- In₂GaAlN₄ in Pm, under +1.8% shear between [001] and [010]: PET-OMAD-S+D3(BJ) (machine-learned potential) strain energy Es 0.809 meV/atom, shear stress τ 1.142 GPa